Task: estimate the r2SCAN result for Ni$_4$TiZr$_2$As$_4$ (Pm).
Answer: C44 85.5 GPa, C55 65.1 GPa, C66 76.8 GPa, C15 -8.0 GPa, C25 0.7 GPa and C35 -8.8 GPa

Q: What does r2SCAN shifted to the HSE06 gap give for orthorhombic perovskite ScNdO$_3$ (remark: 4f levels left out)?
A: The direct optical absorption onset E$_{onset}$ at 1 μm⁻¹ is 6.22 eV, the calculated energy difference ΔE (absorption onset minus band gap) is 0.07 eV, the direct optical absorption onset E$_{onset}$ at 10 μm⁻¹ is 6.54 eV, the optical absorption coefficient for vertical transitions at a wavelength of 589 nm is 0.00 per μm and the ideal PCE at 0.5 μm absorber thickness (direct transitions only) is 0.0 %.

Q: What does r2SCAN+U give for MnMgCa$_3$O$_6$ (R$\bar{3}$c)?
A: The T$_N$ is 17 K, the mean-field estimate of the ordering temperature is 25 K, the Θ$_{CW}$ is -21 K, the energy width of the spin-wave spectrum is 4.7 meV, the maximum spin-wave velocity is 2.9 km s⁻¹ and the minimum magnon velocity v$_{min}$ is 1.4 km s⁻¹.

Q: What does r2SCAN+U give for IrNi$_2$ZnO$_6$ (R3)?
A: The magnetic moment on the zinc atom is -0.03 Bohr magnetons and the magnetic moment on the iridium atom is -0.98 Bohr magnetons.

Q: What does r2SCAN give for Ga$_8$Ir$_3$Sr$_3$ (Immm)?
A: The N(E$_F$) including spin-orbit coupling is 0.45 per eV per atom.

Q: What does r2SCAN give for Zr$_3$B$_4$ (Immm)?
A: The reflectivity at 450 nm is 44 %, the reflectivity at 550 nm is 44 %, the reflectivity at 633 nm is 44 % and the reflectivity at 650 nm is 45 %.

Task: estimate the r2SCAN result for Ga$_4$Ir$_5$Mn (P4/mmm).
Answer: plasma frequency 3.77 eV, square root of the mean-square Fermi velocity 6.69 ×10⁵ m/s, electrical resistivity times electron MFP 26.0 ×10⁻¹⁶ Ω m², min. plasma freq. 1.34 eV, plasma frequency along the direction where it is highest 4.52 eV and resistivity–mean free path product along the best axis 18.2 ×10⁻¹⁶ Ω m²

Task: estimate the r2SCAN result for AlAuBa (P2$_1$3).
Answer: barium 5p occupation number per atom 6.0, barium 5p band centre (filled states only, Fermi level at zero) -14.02 eV, gold 5d occupation number per atom 9.7, gold 5d band centre (filled states only, Fermi level at zero) -5.12 eV, aluminum 3p occupation number per atom 2.8 and aluminum 3p band centre (filled states only, Fermi level at zero) -2.12 eV

Task: estimate the r2SCAN result for Zr$_2$N (P4$_2$/mnm).
Answer: zirconium 4d occupation number per atom 2.8, zirconium 4d band centre (filled states only, Fermi level at zero) -2.09 eV, nitrogen 2p occupation number per atom 4.1 and nitrogen 2p band centre (filled states only, Fermi level at zero) -4.81 eV

Q: What does r2SCAN+U give for FeCu$_2$AsO$_6$ (P1)?
A: The bulk modulus K is 181 GPa.

Task: estimate the r2SCAN result for In$_7$Sb (Fm$\bar{3}$m).
Answer: abs. cross section per particle volume (small sphere in water, 400–700 nm) 5.0 μm²/μm³ and abs. cross section per particle volume (small sphere in water, 700–1350 nm) 1.3 μm²/μm³

Task: estimate the r2SCAN result for PtF$_4$ (P2$_1$2$_1$2$_1$).
Answer: conduction-band effective mass 8.10 m₀